DFT results

| compound | system | theory | remark | atoms-in-molecules (AIM) charge of the reacting O atom at the transition state [e] | atoms-in-molecules (AIM) charge of the reacting Mo atom at the transition state [e] | atoms-in-molecules (AIM) charge of the reacting C atom at the transition state [e] |
|---|---|---|---|---|---|---|
| amorphous SiO2 with 4.1 OH/nm² | reaction Mo(CO)6 → Mo(CO)5* + CO at a full inhibitor layer of trimethoxy(propyl)silane (bound by Si(nPr)(OMe)3 + H* → SiC5H13O2* + CH4O; 2.8 per nm²), less one molecule per cell,, simulation cell cross-section 1.45 nm² | r2SCAN+rVV10 | one patch of a glass that a learned potential made; the slab has a lower form | -1.49 | 1.47 | 1.13 |